Computed values

Crystal	Symmetry	Theory	Result
Be2PdSe3 (beryllium palladium selenide)	P4_2/mmc	HSE06	computed band gap 1.78 eV
Cu2Ti3O8	C2/m	r²SCAN+U	V/N 10.9 A^3/atom